Calculations on orthorhombic Al4N3P (No. 25) with PET-MAD-S 1.6 (machine-learned potential) yield an elastic-constant Debye temperature TD of 794.9 K.
Calculations on tetragonal ordered Sn0.8Ge0.2Se (No. 79) with PBEsol yield a formation energy of -0.40 eV per atom.
With HSE06, we obtain for L12 TaIr3 (No. 221) (P = 6 GPa) a D(E) averaged from about 0.2 eV below to about 0.2 eV above EF of 0.211 states/eV per atom and an average vF of 8.635 10⁵ m/s.
With HSE06, we obtain for SrCaC4N4S4 (C2) (remark: without LO-TO splitting) an ω_max(Γ) of 2141 cm-1.
Calculations on trigonal Hf3Se4Te2 (No. 156) with optPBE-vdW yield a calculated band gap Eg of 0.00 eV.
With HSE03, we obtain for ω-elemental iron a min. optical phonon freq. at Γ (imag. as negative) of -43.07 cm-1.
With optB86b-vdW, we obtain for monoclinic TaNbW8Mo2 (No. 8) a D(E) averaged from about 0.4 eV below to about 0.4 eV above EF of 0.449 states/eV per atom.
With PBEsol, we obtain for trigonal BaLaAg2Sn2 (No. 164) (remark: without LO-TO splitting) an ω_max(Γ) of 154 cm-1.